amorphous InGaZnO4 (cooled at 270 K/ps), In atom (bonded to 6 O; to 5 O without the defect; 2.48 Å from the defect) at interstitial H (charge -1; as a hydroxyl; nearest metals Zn at 2.3 Å, In at 2.5 Å, In at 2.6 Å, In at 2.7 Å and In at 2.9 Å) by HSE06 on r2SCAN geometries (remark: such values missed their lab check, which had only other elements; a learned potential made the glass; metals trap two of the electrons, and in HSE06 such forms are almost never as stable as charge +1) => ¹¹⁵In nuclear quadrupole coupling constant (C_Q) 160 MHz